Calculated properties

| crystal | symmetry | case | method | remark | surface energy σ [J/m2] |
|---|---|---|---|---|---|
| PtBa6S5(010) | C2/m | 13.4 Å thin film | PET-OMAD-S (machine-learned potential) | - | 0.66 |
| MoVSi(10-10) | P-62m | 11.5 Å thin film | LDA | doubtful: it includes the strain energy of another functional's geometry | 2.96 |
| MoZnInF6 | P312 | (11-20) surface, 11.0 Å film | HSE06 | - | 0.45 |
| CoRu3(0001) | P6_3/mmc | 8.3 Å thin film | CHGNet 0.3.0 (machine-learned potential) | - | 1.62 |